We ran r²SCAN with half a core hole on an O atom (neighbours Ga at 1.91 Å (which has 5 O), Ga at 1.94 Å (5 O), Ga at 1.96 Å (5 O)) in Ga2O3 in the amorphous phase (pristine, quenched model 4, 1 eV broadening, energies calibrated against the measured ZnO peak) (remark: such values missed their lab check; a learned potential made the glass) and found that its oxygen K-edge photoabsorption onset (defined by σ reaching 0.25 Mb) is 532.39 eV, its center of gravity of the O K-edge absorption from 528 to 548 eV is 539.37 eV, its O K-edge XANES peak energy (peak 1 of 3) is 534.4 eV, its O K-edge NEXAFS peak energy (2nd peak out of 3) is 539.6 eV and its energy of the 3rd of 3 peaks in the O K-edge XAS spectrum is 542.4 eV. We ran LAK with a full core hole on r²SCAN geometries on an O atom (neighbours Zn at 1.93 Å (which has 4 O), Zn at 1.98 Å (5 O), Ga at 2.07 Å (6 O), In at 2.11 Å (6 O)) in InGaZnO4 (amorphous, quench rate = 270 K/ps) (pristine, quenched model 1, 1 eV broadening, energies calibrated against the measured ZnO peak) (remark: such values missed their lab check; a learned potential made the glass) and found that its oxygen K-edge photoabsorption onset (defined by σ reaching 0.25 Mb) is 532.30 eV, its center of gravity of the O K-edge absorption from 528 to 548 eV is 538.54 eV, its O K-edge XANES peak energy (peak 1 of 3) is 534.8 eV, its O K-edge NEXAFS peak energy (2nd peak out of 3) is 538.8 eV and its energy of the 3rd of 3 peaks in the O K-edge XAS spectrum is 541.7 eV. We ran LAK with a full core hole on r²SCAN geometries on an O atom (neighbours Zn at 1.98 Å (which has 4 O), Zn at 1.99 Å (4 O), In at 2.24 Å (6 O), In at 2.38 Å (6 O)) in amorphous In-Ga-Zn oxide (In:Ga:Zn = 5:1:3) (defect-free, quenched sample 1, 1 eV broadening, energy scale calibrated to ZnO's measured peak) (remark: such values missed their lab check; a learned potential made the glass) and found that its oxygen K-edge photoabsorption onset (defined by σ reaching 0.25 Mb) is 531.44 eV, its center of gravity of the O K-edge absorption from 528 to 548 eV is 538.08 eV, its O K-edge XANES peak energy (peak 1 of 4) is 533.5 eV, its O K-edge NEXAFS peak energy (2nd peak out of 4) is 536.3 eV, its energy of the 3rd of 4 peaks in the O K-edge XAS spectrum is 537.9 eV and its 4th peak energy in O K-XANES (of 4 peaks) is 542.8 eV. We ran r²SCAN with half a core hole on an O atom (of a hydroxyl; neighbours In at 2.18 Å (which has 6 O), In at 2.22 Å (6 O), In at 2.38 Å (7 O); H at 0.980 Å; 0.98 Å from the defect) at interstitial H (charge +1; as a hydroxyl; nearest metals In at 2.6 Å, In at 2.7 Å, In at 2.7 Å, In at 3.0 Å and Ga at 3.0 Å) in amorphous In-Ga oxide (In:Ga = 1:1) (1 eV broadening, energy scale calibrated to ZnO's measured peak) (remark: such values missed their lab check; a learned potential made the glass; includes a lasting rearrangement of the glass) and found that its oxygen K-edge photoabsorption onset (defined by σ reaching 0.25 Mb) is 533.50 eV, its center of gravity of the O K-edge absorption from 528 to 548 eV is 539.70 eV, its O K-edge XANES peak energy (peak 1 of 2) is 535.5 eV and its O K-edge NEXAFS peak energy (2nd peak out of 2) is 539.7 eV. When an O atom (of a hydroxyl; neighbours In at 2.17 Å (which has 5 O), In at 2.24 Å (6 O), In at 2.33 Å (6 O); H at 0.977 Å; 0.98 Å from the defect) at interstitial H (charge +1; as a hydroxyl; nearest metals In at 2.5 Å, In at 2.6 Å, In at 2.8 Å, Ga at 3.1 Å and In at 3.1 Å) in non-crystalline In–Ga–Zn oxide with [In]:[Ga]:[Zn] = 4:1:1 (1 eV broadening applied, energy calibrant: measured ZnO peak) is calculated with LAK with a full core hole on r²SCAN geometries (remark: such values missed their lab check; a learned potential made the glass), the oxygen K-edge photoabsorption onset (defined by σ reaching 0.25 Mb) is 533.69 eV, the center of gravity of the O K-edge absorption from 528 to 548 eV is 538.90 eV, the O K-edge XANES peak energy (peak 1 of 2) is 536.4 eV and the O K-edge NEXAFS peak energy (2nd peak out of 2) is 538.9 eV. We ran LAK with a full core hole on r²SCAN geometries on an O atom (neighbours Ga at 1.83 Å (which has 4 O), Ga at 1.83 Å (5 O), Zn at 1.89 Å (4 O)) in non-crystalline In–Ga–Zn oxide with [In]:[Ga]:[Zn] = 1:3:2 (pristine, quenched model 4, 1 eV broadening, energies calibrated against the measured ZnO peak) (remark: such values missed their lab check; a learned potential made the glass) and found that its oxygen K-edge photoabsorption onset (defined by σ reaching 0.25 Mb) is 533.01 eV, its center of gravity of the O K-edge absorption from 528 to 548 eV is 538.70 eV, its O K-edge XANES peak energy (peak 1 of 2) is 535.5 eV and its O K-edge NEXAFS peak energy (2nd peak out of 2) is 539.3 eV. We ran r²SCAN with a full core hole on an O atom (of a hydroxyl; neighbours Zn at 1.93 Å (which has 4 O), Zn at 2.05 Å (5 O), Zn at 2.06 Å (4 O); H at 0.984 Å; 0.98 Å from the defect) at interstitial H (charge +1; as a hydroxyl; nearest metals Zn at 2.3 Å, Zn at 2.6 Å, Zn at 2.6 Å, In at 2.7 Å and In at 2.8 Å) in non-crystalline In–Ga–Zn oxide with [In]:[Ga]:[Zn] = 1:1:2 (1 eV broadening applied, energy calibrant: measured ZnO peak) (remark: such values missed their lab check; a learned potential made the glass) and found that its oxygen K-edge photoabsorption onset (defined by σ reaching 0.25 Mb) is 533.87 eV, its center of gravity of the O K-edge absorption from 528 to 548 eV is 539.70 eV and its O K-edge NEXAFS peak energy (sole peak) is 538.7 eV. When an O atom (neighbours Ga at 1.84 Å (which has 4 O), In at 2.14 Å (4 O), In at 2.26 Å (5 O)) in non-crystalline In–Ga–Zn oxide with [In]:[Ga]:[Zn] = 1:2:1 (pristine, quenched model 2, 1 eV broadening, energies calibrated against the measured ZnO peak) is calculated with r²SCAN with a full core hole (remark: such values missed their lab check; a learned potential made the glass), the oxygen K-edge photoabsorption onset (defined by σ reaching 0.25 Mb) is 532.05 eV, the center of gravity of the O K-edge absorption from 528 to 548 eV is 538.06 eV, the O K-edge XANES peak energy (peak 1 of 2) is 533.4 eV and the O K-edge NEXAFS peak energy (2nd peak out of 2) is 536.4 eV. When an O atom (neighbours In at 2.11 Å (which has 5 O), In at 2.18 Å (5 O), In at 2.28 Å (5 O), In at 2.46 Å (6 O)) in amorphous oxide of In and Zn in the atomic ratio 1:1 (pristine, quenched model 3, 1 eV broadening, energies calibrated against the measured ZnO peak) is calculated with r²SCAN with half a core hole (remark: such values missed their lab check; a learned potential made the glass), the oxygen K-edge photoabsorption onset (defined by σ reaching 0.25 Mb) is 531.29 eV, the center of gravity of the O K-edge absorption from 528 to 548 eV is 537.72 eV, the O K-edge XANES peak energy (peak 1 of 2) is 535.3 eV and the O K-edge NEXAFS peak energy (2nd peak out of 2) is 544.4 eV. When an O atom (neighbours Ga at 1.86 Å (which has 4 O), In at 2.20 Å (5 O), In at 2.20 Å (6 O), In at 2.25 Å (5 O)) in amorphous oxide of In and Ga in the atomic ratio 3:1 (pristine, quenched model 4, 1 eV broadening, energies calibrated against the measured ZnO peak) is calculated with LAK with a full core hole on r²SCAN geometries (remark: such values missed their lab check; a learned potential made the glass), the oxygen K-edge photoabsorption onset (defined by σ reaching 0.25 Mb) is 532.15 eV, the center of gravity of the O K-edge absorption from 528 to 548 eV is 538.25 eV, the O K-edge XANES peak energy (peak 1 of 2) is 534.4 eV and the O K-edge NEXAFS peak energy (2nd peak out of 2) is 538.9 eV. We ran LAK with a full core hole on r²SCAN geometries on an O atom (neighbours Ga at 1.86 Å (which has 4 O), Zn at 1.92 Å (3 O), Zn at 2.13 Å (4 O), In at 2.29 Å (6 O); 2.5 Å from the defect) at an O vacancy (charge +2; the missing O was bonded to 1 Ga and 3 Zn; nearest metals Zn at 2.2 Å, Ga at 2.5 Å, Zn at 2.6 Å, Zn at 2.7 Å and Zn at 3.4 Å) in amorphous In-Ga-Zn oxide (In:Ga:Zn = 1:3:6) (1 eV broadening, energy scale calibrated to ZnO's measured peak) (remark: such values missed their lab check; a learned potential made the glass) and found that its oxygen K-edge photoabsorption onset (defined by σ reaching 0.25 Mb) is 532.17 eV, its center of gravity of the O K-edge absorption from 528 to 548 eV is 538.82 eV, its O K-edge XANES peak energy (peak 1 of 4) is 533.9 eV, its O K-edge NEXAFS peak energy (2nd peak out of 4) is 539.8 eV, its energy of the 3rd of 4 peaks in the O K-edge XAS spectrum is 543.2 eV and its 4th peak energy in O K-XANES (of 4 peaks) is 545.9 eV. We ran r²SCAN with a full core hole on an O atom (neighbours In at 2.12 Å (which has 6 O), In at 2.14 Å (6 O), In at 2.18 Å (5 O), In at 2.28 Å (4 O); 3.66 Å from the defect) at an O vacancy (charge 0; the missing O was bonded to 3 In; nearest metals In at 1.7 Å, In at 2.0 Å, In at 2.6 Å, Zn at 3.3 Å and In at 3.6 Å) in non-crystalline In–Ga–Zn oxide with [In]:[Ga]:[Zn] = 3:1:1 (1 eV broadening applied, energy calibrant: measured ZnO peak) (remark: such values missed their lab check; a learned potential made the glass) and found that its oxygen K-edge photoabsorption onset (defined by σ reaching 0.25 Mb) is 531.57 eV, its center of gravity of the O K-edge absorption from 528 to 548 eV is 538.46 eV, its O K-edge XANES peak energy (peak 1 of 3) is 533.1 eV, its O K-edge NEXAFS peak energy (2nd peak out of 3) is 538.7 eV and its energy of the 3rd of 3 peaks in the O K-edge XAS spectrum is 545.4 eV.